Computed values

With r2SCAN+rVV10 shifted to the HSE06 gap, we obtain for orthorhombic CsHgSbTe3 (Cmc21, orthorhombic) a refractive index at long wavelengths of 3.54, an electronic permittivity of 12.5, a refractive index at 589 nm of 4.19, a birefringence at long wavelengths of 0.884, a birefringence at 589 nm of 1.080 and an onset of direct absorption at 1 per μm of 1.04 eV. With r2SCAN+rVV10 shifted to the HSE06 gap, we obtain for orthorhombic InOAt (Pmmn, orthorhombic) a refractive index at long wavelengths of 2.40, an electronic permittivity of 5.75, a refractive index at 589 nm of 2.54, a birefringence at long wavelengths of 0.472, a birefringence at 589 nm of 0.593 and an onset of direct absorption at 1 per μm of 1.45 eV. Calculations on monoclinic Cs6HF5 (C2/m, monoclinic) with r2SCAN+rVV10 shifted to the HSE06 gap yield a refractive index at long wavelengths of 1.57, an electronic permittivity of 2.47, a refractive index at 589 nm of 1.59, a birefringence at long wavelengths of 0.000, a birefringence at 589 nm of 0.000 and a Abbe number of 50. Calculations on orthorhombic La2FeSbO7 (Imma, orthorhombic) with r2SCAN+U shifted to the HSE06 gap yield a refractive index at long wavelengths of 2.06, an electronic permittivity of 4.23, a refractive index at 589 nm of 2.11, a birefringence at long wavelengths of 0.059, a birefringence at 589 nm of 0.075 and a Abbe number of 24. With r2SCAN+U shifted to the HSE06 gap, we obtain for orthorhombic FeVO4 (Cmcm, orthorhombic) a refractive index at long wavelengths of 2.22, an electronic permittivity of 4.94, a refractive index at 589 nm of 2.33, a birefringence at long wavelengths of 0.079, a birefringence at 589 nm of 0.082 and a Abbe number of 15. Calculations on monoclinic Cs2GaNpBr6 (C2/m, monoclinic) with r2SCAN+rVV10 shifted to the HSE06 gap yield a refractive index at long wavelengths of 1.82, an electronic permittivity of 3.31, a refractive index at 589 nm of 1.86, a birefringence at long wavelengths of 0.040, a birefringence at 589 nm of 0.046 and a Abbe number of 25. Calculations on monoclinic La6FeCl11 (C2/m, monoclinic) with r2SCAN+rVV10 shifted to the HSE06 gap yield a refractive index at long wavelengths of 2.45, an electronic permittivity of 5.99, a refractive index at 589 nm of 2.72, a birefringence at long wavelengths of 0.180, a birefringence at 589 nm of 0.734 and an onset of direct absorption at 1 per μm of 1.26 eV. With r2SCAN+rVV10 shifted to the HSE06 gap, we obtain for K5NaO2Br2 (Amm2) a refractive index at long wavelengths of 1.66, an electronic permittivity of 2.74, a refractive index at 589 nm of 1.71, a birefringence at long wavelengths of 0.001, a birefringence at 589 nm of 0.001 and an onset of direct absorption at 1 per μm of 2.56 eV. Calculations on tetragonal Tl2CdSe4 (I-4, tetragonal) with r2SCAN+rVV10 shifted to the HSE06 gap yield a refractive index at long wavelengths of 3.07, an electronic permittivity of 9.41, a refractive index at 589 nm of 3.53, a birefringence at long wavelengths of 0.098, a birefringence at 589 nm of 0.033 and an onset of direct absorption at 1 per μm of 0.95 eV. Calculations on monoclinic C14H10CdN12S2 (P21/c, monoclinic) with r2SCAN+rVV10 shifted to the HSE06 gap yield a refractive index at long wavelengths of 1.85, an electronic permittivity of 3.43, a refractive index at 589 nm of 1.91, a birefringence at long wavelengths of 0.413, a birefringence at 589 nm of 0.451 and a Abbe number of 21. With r2SCAN shifted to the HSE06 gap, we obtain for monoclinic Na2PuGeS4 (P2/m, monoclinic) a refractive index at long wavelengths of 2.85, an electronic permittivity of 8.13, a refractive index at 589 nm of 2.58, a birefringence at long wavelengths of 0.740, a birefringence at 589 nm of 0.282 and an onset of direct absorption at 1 per μm of 1.05 eV. With r2SCAN+rVV10 shifted to the HSE06 gap, we obtain for rhombohedral In4Br7 (R-3m, rhombohedral) a refractive index at long wavelengths of 2.11, an electronic permittivity of 4.45, a refractive index at 589 nm of 2.23, a birefringence at long wavelengths of 0.113, a birefringence at 589 nm of 0.161 and a Abbe number of 12. Calculations on BaCa4Te5 (C2/m) with r2SCAN+rVV10 shifted to the HSE06 gap yield a refractive index at long wavelengths of 2.42, an electronic permittivity of 5.85, a refractive index at 589 nm of 2.61, a birefringence at long wavelengths of 0.006, a birefringence at 589 nm of 0.010 and an onset of direct absorption at 1 per μm of 3.06 eV. With r2SCAN+U+rVV10 shifted to the HSE06 gap, we obtain for NaScVBr6 (P-31c) a refractive index at long wavelengths of 1.91, an electronic permittivity of 3.63, a refractive index at 589 nm of 1.96, a birefringence at long wavelengths of 0.037, a birefringence at 589 nm of 0.047 and a Abbe number of 20. Calculations on cubic Ag2HfTeO6 (Fm-3m, cubic) with r2SCAN shifted to the HSE06 gap yield a refractive index at long wavelengths of 2.04, an electronic permittivity of 4.17, a refractive index at 589 nm of 2.08, a Abbe number of 37, an onset of direct absorption at 1 per μm of 4.57 eV and a calculated onset above band gap of 1.23 eV. Calculations on triclinic C8H18Cl6N10P6 (P-1, triclinic) with r2SCAN+rVV10 shifted to the HSE06 gap yield a refractive index at long wavelengths of 1.73, an electronic permittivity of 3.00, a refractive index at 589 nm of 1.75, a birefringence at long wavelengths of 0.016, a birefringence at 589 nm of 0.018 and a Abbe number of 50. With r2SCAN shifted to the HSE06 gap, we obtain for monoclinic LaSc3Se6 (P21/m, monoclinic) a refractive index at long wavelengths of 2.91, an electronic permittivity of 8.45, a refractive index at 589 nm of 3.37, a birefringence at long wavelengths of 0.037, a birefringence at 589 nm of 0.163 and an onset of direct absorption at 1 per μm of 1.78 eV. With r2SCAN+rVV10 shifted to the HSE06 gap, we obtain for triclinic C14H13CuN3OS (P-1, triclinic) a refractive index at long wavelengths of 1.88, an electronic permittivity of 3.53, a refractive index at 589 nm of 1.95, a birefringence at long wavelengths of 0.469, a birefringence at 589 nm of 0.536 and a Abbe number of 16. Calculations on monoclinic BaLa2TeO7 (P21/c, monoclinic) with r2SCAN shifted to the HSE06 gap yield a refractive index at long wavelengths of 1.97, an electronic permittivity of 3.90, a refractive index at 589 nm of 2.01, a birefringence at long wavelengths of 0.026, a birefringence at 589 nm of 0.027 and a Abbe number of 43. Calculations on NaPr3Ge4O13 (P-1) with r2SCAN shifted to the HSE06 gap yield a refractive index at long wavelengths of 1.83, an electronic permittivity of 3.35, a refractive index at 589 nm of 1.86, a birefringence at long wavelengths of 0.041, a birefringence at 589 nm of 0.043 and a Abbe number of 48. With r2SCAN shifted to the HSE06 gap, we obtain for monoclinic MgWTe3O12 (P2, monoclinic) a refractive index at long wavelengths of 2.11, an electronic permittivity of 4.46, a refractive index at 589 nm of 2.23, a birefringence at long wavelengths of 0.200, a birefringence at 589 nm of 0.275 and an onset of direct absorption at 1 per μm of 2.80 eV. Calculations on tetragonal TbOCl (P4/nmm, tetragonal) with r2SCAN shifted to the HSE06 gap yield a refractive index at long wavelengths of 1.98, an electronic permittivity of 3.93, a refractive index at 589 nm of 2.01, a birefringence at long wavelengths of 0.041, a birefringence at 589 nm of 0.043 and a Abbe number of 46. Calculations on triclinic V2Se3 (P1, triclinic) with r2SCAN shifted to the HSE06 gap yield a refractive index at long wavelengths of 3.73, an electronic permittivity of 13.9, a refractive index at 589 nm of 3.02, a birefringence at long wavelengths of 0.248, a birefringence at 589 nm of 0.558 and an onset of direct absorption at 1 per μm of 1.10 eV. Calculations on Rb3CoCl5 (I4/mcm) with r2SCAN+U+rVV10 shifted to the HSE06 gap yield a refractive index at long wavelengths of 1.63, an electronic permittivity of 2.65, a refractive index at 589 nm of 1.65, a birefringence at long wavelengths of 0.006, a birefringence at 589 nm of 0.007 and a Abbe number of 46. With r2SCAN shifted to the HSE06 gap, we obtain for rhombohedral TlNbF6 (R-3, rhombohedral) a refractive index at long wavelengths of 1.60, an electronic permittivity of 2.55, a refractive index at 589 nm of 1.62, a birefringence at long wavelengths of 0.017, a birefringence at 589 nm of 0.019 and a Abbe number of 36. Calculations on monoclinic RbNb2PS10 (Pc, monoclinic) with r2SCAN shifted to the HSE06 gap yield a refractive index at long wavelengths of 2.36, an electronic permittivity of 5.57, a refractive index at 589 nm of 2.52, a birefringence at long wavelengths of 0.241, a birefringence at 589 nm of 0.361 and an onset of direct absorption at 1 per μm of 2.54 eV. With r2SCAN+rVV10 shifted to the HSE06 gap, we obtain for orthorhombic ordered MgTe0.75S0.25 (Pmm2, orthorhombic) a refractive index at long wavelengths of 2.22, an electronic permittivity of 4.94, a refractive index at 589 nm of 2.34, a birefringence at long wavelengths of 0.013, a birefringence at 589 nm of 0.019 and an onset of direct absorption at 1 per μm of 3.10 eV. Calculations on trigonal BiGaSeO6 (P-31c, trigonal) with r2SCAN shifted to the HSE06 gap with spin–orbit coupling yield a refractive index at long wavelengths of 2.20, an electronic permittivity of 4.85, a refractive index at 589 nm of 2.31, a birefringence at long wavelengths of 0.048, a birefringence at 589 nm of 0.060 and a Abbe number of 13. Measurements on K2GeF6 (P-3m1) find a refractive index of 1.381 (single crystal, at 589 nm, along c). Calculations on hexagonal K2GeF6 (P63mc, hexagonal) with r2SCAN shifted to the HSE06 gap yield a refractive index at long wavelengths of 1.41, an electronic permittivity of 1.99, a refractive index at 589 nm of 1.42, a birefringence at long wavelengths of 0.005, a birefringence at 589 nm of 0.005 and a Abbe number of 120. With r2SCAN shifted to the HSE06 gap, we obtain for Nd4GaSbS9 (Aea2) a refractive index at long wavelengths of 2.63, an electronic permittivity of 6.90, a refractive index at 589 nm of 2.82, a birefringence at long wavelengths of 0.124, a birefringence at 589 nm of 0.166 and a Abbe number of 10. With r2SCAN shifted to the HSE06 gap, we obtain for tetragonal K3O(NO2) (I4cm, tetragonal) a refractive index at long wavelengths of 1.90, an electronic permittivity of 3.62, a refractive index at 589 nm of 1.30, a birefringence at long wavelengths of 0.027, a birefringence at 589 nm of 0.314 and an onset of direct absorption at 1 per μm of 1.39 eV. Calculations on alpha-NaFeO2 (R-3m) with r2SCAN+U shifted to the HSE06 gap yield a refractive index at long wavelengths of 1.99, an electronic permittivity of 3.97, a refractive index at 589 nm of 2.07, a birefringence at long wavelengths of 0.187, a birefringence at 589 nm of 0.227 and a Abbe number of 17.